First-principles data

HfMg in P4/nmm
functional: DFT (PBEsol)
intrinsic resistivity at 300 K: 18.5 uOhm cm

hexagonal AuCu in P$\bar{6}$m2
functional: sX-LDA
theoretical band gap: 0.00 eV

fluorite-type PtAl2 in Fm-3m, +2.4% uniaxial strain along [111]
functional: hybrid DFT (HSE06)
density of states N(E) averaged over approximately E$_{F}$ ± 0.2 eV: 0.337 states/eV per atom
⟨v$_{F}$⟩: 11.60 10⁵ m/s
total energy per atom referenced to zero strain: 5.443 meV/atom
uniaxial stress (tension positive): 3.286 GPa

rhombohedral CdF$_{6}$Mo in R$\bar{3}$
functional: DFT (r2SCAN)
remark: without LO-TO splitting
highest Γ-point phonon frequency: 624 cm-1

tetragonal NiLaCa₂Sr in P4/mmm, no. 123
functional: hybrid DFT (HSE06)
c$_{33}$: 59.44 GPa
c$_{44}$: 20.24 GPa
ν$_{H}$: 0.248
longitudinal wave velocity of the polycrystalline aggregate: 3.839 km s⁻¹
transverse sound velocity v$_{t}$ of the polycrystalline aggregate: 2.223 km s⁻¹
Θ$_{D}$ (elastic): 220.5 K

tetragonal CrRuTa$_{2}$ in P4/mmm
functional: DFT (r2SCAN)
lowest zone-centre optic mode frequency (negative when imaginary): 100.8 cm-1

CdZn2Se2Te in Cmc21
functional: DFT (PBEsol)
remark: doubtful
low-frequency dielectric constant: 11.0

orthorhombic MgSe$_{3}$TeZn$_{3}$ in Amm2, +1.5% biaxial strain in the (001) plane
functional: DFT (r2SCAN)
lowest zone-centre optic mode frequency (negative when imaginary): 51.45 cm-1
one-third of the trace of the high-frequency dielectric tensor: 6.172
direction-averaged n(0): 2.484